Calculated properties

hydroxyl-covered β-Ga2O3(010) slab with 5.8 terminal and 5.8 bridging OH per nm² of surface, O atom (bonded to H and C; donating an H bond to O) of intact adsorbed HCOOH, at a coverage of 0.73/nm²; r2SCAN+rVV10 (remark: partly dissociated, with a bond stretched by over 18%; at best metastable, as a reacted form is lower); d(O–H) 1.15 Å; d(O–C) 1.26 Å; length of the hydrogen bond donated to oxygen, measured between H and the acceptor 1.28 Å; height h above the top non-H atom of the adsorbate-free slab 1.1 Å
am-HfO2 with a surface F concentration of 6.7 at./nm², surface O atom (bonded to H and 3 Hf; 3.4 Å below the adsorbate-free surface's top heavy atom) beside reacted HF (split into F (on Hf) and H (on O)), at a coverage of 0.84/nm²; r2SCAN+rVV10 (remark: one small patch, and a learned potential made the glass; the surface is metastable, as it has a lower form; other products may be lower); d(O–H) 0.97 Å; minimum bond distance r_min(O–Hf) 2.21 Å; max. O-Hf bond distance 2.43 Å